GGA-PBE gives high tridymite (silicon dioxide) (under biaxial strain of +1.6% in the (10-10) plane) an electron effective mass of 0.56 electron masses. In the lab, SiO2 (amorphous) shows an electron mass of 0.5 m_e (film, tunnelling effective mass, thermally grown thin oxide, Fowler-Nordheim tunnelling).

LDA+U predicts that Sn5Mg3O8 (space group P4mm) has an electron effective mass of 0.60 electron masses.